First-principles data

(100) RbO₄Br surface (space group Pnma), 9.4 Å thick | PBEsol+D3(BJ) (remark: doubtful: it includes the strain energy of another functional's geometry) | surface energy γ: 0.27 J/m^2
(010) Fe₃Si₄ surface (space group C2/m), 7.2 Å thick | r²SCAN | mean NN distance: 2.330 angstrom | distance between the top and bottom atomic planes of the slab: 5.654 angstrom | separation of the closest pair of atoms: 2.282 angstrom
chalcopyrite silver aluminum disulfide, Sb_Ag, 1 of 10 replaced | HSE06 | calculated largest gap near EF: 1.823 eV | calculated E_gap (HOMO-LUMO): 1.823 eV; vs observed: undoped AgAlS2 (chalcopyrite, I-42d): band gap 3.13 eV
RbInPo (space group Cmcm) | PET-MAD-S 1.6 (machine-learned potential) | Voigt–Reuss–Hill shear modulus: 10.31 GPa | E_Hill: 26.01 GPa | ν (Hill average): 0.261 | longitudinal sound velocity vl (polycrystalline): 2.421 km s⁻¹ | transverse wave speed cT in a polycrystalline solid: 1.376 km s⁻¹ | ΘD (elastic): 131.4 K
(100) AgPS surface (space group Pnma), 17.7 Å thick | GGA-PBEsol | surface energy γ: 0.29 J/m^2
V4GaSiN2 (space group P-6m2), Mn substituting for V (site 1 of 2), 1 in 16 | GGA-PBEsol | DOS within ~0.4 eV of EF: 0.749 states/eV per atom | electron spin polarization in an energy window around EF: -0.45 %
cubic BaFeO₃, Sn_Fe, 1 of 8 replaced | r2SCAN+rVV10 | DOS within ~0.4 eV of EF: 0.140 states/eV per atom | electron spin polarization in an energy window around EF: 45.55 % | total spin moment ms of the cell: 28 μB | largest local magnetic moment (spin contribution): 3.534 μB
(110) CaAuAgIn surface (space group F-43m), 4.9 Å thick | optB88-vdW | WF: 3.46 eV
RhPO₅ (space group C2/c) | r2SCAN+D3(BJ) | DOS within ~0.4 eV of EF: 0.378 states/eV per atom | electron spin polarization in an energy window around EF: -27.88 % | largest local magnetic moment (spin contribution): 0.558 μB
Ru₂NiAl₂ (space group I4mm), Ni_Al⁰ (14-fold site), simulation box of 25 atoms | r²SCAN | DOS within ~0.4 eV of EF: 1.010 states/eV per atom
Co₂AlSi₂ (space group P-3m1) | SevenNet-l3i5 (machine-learned potential) | formation enthalpy: -0.57 eV/atom
AgOF, (010) thin film, thickness: approx. 10 Å, indexing: ordered cell, substitution: Au for outermost Ag | vdW-DF-cx (remark: doubtful: the gap is so narrow that the bands may be crossed or inverted) | calculated lowest direct bandgap: 0.388 eV
Tl₂Cr₂PbO₈ (space group R-3m), Sn_Cr, 1 of 4 replaced | GGA-PBEsol | substitutional energy: 5.36 eV
LaY₅C₃Se₃ (space group Cm) | r²SCAN | crystallographic density Dx: 5.642 g/cm³ | mean NN distance: 2.628 angstrom | cell parameter a: 6.614 angstrom | b: 11.45 angstrom | length of lattice vector c: 7.011 angstrom | β angle of the conventional unit cell: 108.3 deg
In8Sn (space group I4/mmm), (001) surface, 10.0 Å film | GGA-PBEsol | WF: 3.94 eV
(100) Rh₆CoPt₂ surface (space group C2/m), 21.6 Å thick | GGA-PBEsol | DOS within ~0.2 eV of EF: 1.499 states/eV per atom | electron spin polarization in an energy window around EF: 1.87 % | largest local magnetic moment (spin contribution): 1.849 μB
In6TeS2Se3, sheet | r²SCAN (remark: doubtful) | electron affinity: 4.17 eV
La₃MoO₆ (space group R-3), Hᵢ⁰, simulation box of 40 atoms | HSE06 (remark: not the ground state) | largest atomic shift in the host crystal: 0.232 angstrom
Ti2Pd2GaBi (space group I-42d), neutral Pd-on-Bi antisite, 24-atom cell, from the pure elements | r²SCAN | ΔEf: 1.90 eV
LaRh₂CoB (space group P2/m), Zn_Co, 1 of 6 replaced | optB88-vdW (remark: doubtful: it includes the strain energy of another functional's geometry) | substitutional energy: -0.32 eV
Ir3Pt (space group R-3m), (11-20) surface, 4.1 Å film | HSE06 | calculated bandgap energy: 0.00 eV
ilmenite nickel titanium oxide (space group R-3), Al_Ti, 1 of 8 replaced | r2SCAN+rVV10 (remark: not the ground state) | substitutional energy: 2.42 eV
ordered Hf₀.₂₅Zr₀.₇₅Se₂ (space group P1) | LAK | effective mass of electrons: 1.46 mₑ
elemental selenium (space group Pm-3m), Br_Se, 1 of 32 replaced | mTASK | DOS within ~0.4 eV of EF: 0.466 states/eV per atom